First-principles data

With r²SCAN+rVV10//rev-vdW-DF2, we obtain for the reaction Ru(dmpd)* + H* → Ru* + Hdmpd* on Ru(0001) (Hdmpd: 2,4-dimethyl-1,3-pentadiene, dmpd: 2,4-dimethylpentadienyl) (remark: this method puts whole depositions too far uphill) a ΔE of reaction with adsorbates at infinite separation of 0.27 eV.
With r2SCAN, we obtain for an In atom (bonded to 6 O; to 5 O without the defect; 2.89 Å from the defect) at interstitial H (charge +1; as a hydroxyl; nearest metals Ga at 2.4 Å, In at 2.6 Å, In at 2.9 Å, In at 3.1 Å and In at 3.3 Å) in non-crystalline In–Ga–Zn oxide with [In]:[Ga]:[Zn] = 10:1:1 (remark: such values missed their lab check, which had only other elements; a learned potential made the glass; includes a lasting rearrangement of the glass) a ¹¹⁵In nuclear quadrupole coupling constant (C_Q) of 80 MHz and a η$_{Q}$ of 0.58.